Computed values

| formula | symmetry | system | theory | WF [eV] |
|---|---|---|---|---|
| (001) Cu2Te3Zr surface | C2/m, #12 | film 7.1 angstroms in thickness | BEEF-vdW | 4.38 |